With DFT (r2SCAN), we obtain for a (100) slab of strontium oxyorthosilicate (Sr3SiO5) [P4/ncc, no. 130] (outermost layer Sr, subsurface O, from the bulk band edges) a CBM depth below vacuum of -0.93 eV.